Simulation summary

[r2SCAN meta-GGA] Fe7Ta2 [Fmmm]: magnitude of the Ta spin magnetic moment with spin-orbit coupling = 0.52 μ_B, net spin moment with SOC = 15.13 μB per formula unit
[r2SCAN meta-GGA] RaGdCuO2(BO3) [P4bm]: magnitude of the Gd spin magnetic moment with spin-orbit coupling = 6.87 μ_B, magnitude of the Cu spin magnetic moment with spin-orbit coupling = 0.50 μ_B
[r2SCAN meta-GGA] UCm2N4 [Pbam]: Cm-site μ_spin magnitude (incl. SO coupling) = 6.14 μ_B
[r2SCAN meta-GGA] O9PuRb3U2 [P-3m1]: magnitude of the U spin magnetic moment with spin-orbit coupling = 0.38 μ_B, magnitude of the Pu spin magnetic moment with spin-orbit coupling = 3.38 μ_B
[r2SCAN meta-GGA] SnTi6W [Amm2]: magnitude of the W spin magnetic moment with spin-orbit coupling = 0.18 μ_B
[r2SCAN+U] InO6Sr2U [P2_1/c]: magnitude of the U spin magnetic moment with spin-orbit coupling = 0.83 μ_B
[r2SCAN+rVV10] Br6PaPb [R-3]: magnitude of the Pa spin magnetic moment with spin-orbit coupling = 0.90 μ_B, net spin moment with SOC = 0.93 μB per formula unit
[r2SCAN meta-GGA] SrIrO4 [Pbcm]: magnitude of the Ir spin magnetic moment with spin-orbit coupling = 0.75 μ_B
[r2SCAN meta-GGA] Fe5Mn2Ta [I4/mmm]: magnitude of the Ta spin magnetic moment with spin-orbit coupling = 0.49 μ_B, magnitude of the Mn spin magnetic moment with spin-orbit coupling = 3.43 μ_B
[r2SCAN meta-GGA] Ga2IrNi3 [P2/m]: magnitude of the Ir spin magnetic moment with spin-orbit coupling = 0.13 μ_B, net spin moment with SOC = 0.36 μB per formula unit
[r2SCAN meta-GGA] CoInPtSc [F-43m]: magnitude of the Co spin magnetic moment with spin-orbit coupling = 1.67 μ_B
[r2SCAN meta-GGA] BiMgSc2 [P4/mmm]: magnitude of the Sc spin magnetic moment with spin-orbit coupling = 0.46 μ_B
[r2SCAN+U+rVV10] MnInIBr4 [C2/m]: magnitude of the Mn spin magnetic moment with spin-orbit coupling = 4.46 μ_B
[r2SCAN+rVV10] Cl8H2RuTl [P-1]: magnitude of the Ru spin magnetic moment with spin-orbit coupling = 0.72 μ_B
[r2SCAN+U] CuLiO4Sb [Imma]: magnitude of the Cu spin magnetic moment with spin-orbit coupling = 0.70 μ_B, net spin moment with SOC = 1.00 μB per formula unit
[r2SCAN meta-GGA] Ag2PaS6Sc2 [C2/m]: magnitude of the Pa spin magnetic moment with spin-orbit coupling = 0.70 μ_B